Simulation summary

Task: estimate the HSE result for BaPtGaSnGe in Aem2.
Answer: volume 23.4 Å^3/atom

Task: estimate the BLYP result for the (10-11) CsSrBr₃ surface in R-3 (13.4 Å film) (remark: doubtful: it includes the strain energy of another functional's geometry).
Answer: surface energy per unit area 0.15 J/m2